First-principles data

Q: What does r2SCAN meta-GGA give for rhombohedral Cr3GaTa2 [R-3m]?
A: The 5d-projected local density of states at the Fermi level per eV per tantalum atom is 0.52, the 3d-projected local density of states at the Fermi level per eV per chromium atom is 0.62, the 4s-projected local density of states at the Fermi level per eV per gallium atom is 0.047 and the 4p-projected local density of states at the Fermi level per eV per gallium atom is 0.16.

Q: What does r2SCAN meta-GGA give for orthorhombic Ga6Ni5Ru [Cmmm]?
A: The Ni–Ga nearest-neighbor distance is 2.46 angstrom and the Ru–Ga nearest-neighbor distance is 2.54 angstrom.

Q: What does r2SCAN meta-GGA give for orthorhombic Ge2Rh4Tm [Pnma]?
A: The occupation n_5d per Tm atom is 2.0, the occupied Tm 5d band center relative to the Fermi level is -3.13 eV, the occupation n_4d per Rh atom is 8.4, the occupied Rh 4d band center relative to the Fermi level is -2.66 eV, the occupation n_4s per Ge atom is 1.3 and the occupied Ge 4s band center relative to the Fermi level is -9.85 eV.

Q: What does r2SCAN meta-GGA give for CrPd12Pt3 [P4/mmm]?
A: The magnitude of the spin contribution to the chromium magnetic moment in the presence of SOC is 3.26 μB, the magnitude of the spin contribution to the platinum magnetic moment in the presence of SOC is 0.20 μB and the total spin magnetization with SOC is 1.06 μB per formula unit.

Q: What does r2SCAN+U give for AgCoScF6 [P-31c]?
A: The incompressibility is 52 GPa.

Q: What does r2SCAN meta-GGA give for monoclinic MnSc5 [C2/m]?
A: The C44 is 46.2 GPa, the C55 is 35.1 GPa, the C66 is 45.0 GPa, the C15 is -11.9 GPa, the C25 is -4.2 GPa and the C35 is 16.5 GPa.

Task: estimate the r2SCAN meta-GGA result for triclinic Ge4NaO13Pr3 [P-1].
Answer: mean atoms-in-molecules (AIM) charge on Na 0.89 e, mean atoms-in-molecules (AIM) charge on Pr 2.30 e, mean atoms-in-molecules (AIM) charge on Ge 2.44 e and mean atoms-in-molecules (AIM) charge on O -1.35 e

Task: estimate the r2SCAN meta-GGA result for tetragonal Ni2ScTh2 [P4/mbm].
Answer: reflectivity (450 nm) 54 %, reflectivity (550 nm) 58 %, reflectivity (633 nm) 61 % and reflectivity (650 nm) 62 %